Computed values

According to rVV10, ZrWS2Te2 [P3m1] has a lowest zone-center optical phonon frequency (negative if imaginary) of 20.43 cm-1.
At the PET-MAD-S 1.6 (machine-learned potential) level, SrPb5Te6 [C2/m] (+3% (010) biaxial strain) shows an average volume per atom of 37 Å³/atom.
According to MACE-MPA-0 (machine-learned potential), LaYZnGa [Imm2] has an average volume per atom of 25 Å³/atom.
According to r2SCAN, Ti2TaW5 [C2/m] has an average volume per atom of 16 Å³/atom.
According to PBEsol, SrTiF5 [C2/c] (at a pressure of 1.5 GPa) has a lowest zone-center optical phonon frequency (negative if imaginary) of 23.85 cm-1.
At the MS-B86bl level, La2PdZnAs2O2 [P-4m2] (ε_[100] = +0.8%, uniaxial) shows a density of electronic states g(E) within roughly 0.2 eV on either side of the Fermi level of 0.443 states/eV per atom.
According to rVV10, Pb2In2STe4 [R3m] has a density of electronic states g(E) within roughly 0.2 eV on either side of the Fermi level of 0.270 states/eV per atom, a G_H of 11.29 GPa, a polycrystalline Young's modulus (Hill) of 30.59 GPa, an elastic stiffness c11 of 55.97 GPa, an elastic stiffness c12 of 29.72 GPa and an elastic stiffness c13 of 25.32 GPa.
At the PBEsol level, K4CdAs2 [R-3m] (remark: without LO-TO splitting) shows a maximum zone-center phonon frequency (no LO-TO splitting) of 257 cm-1.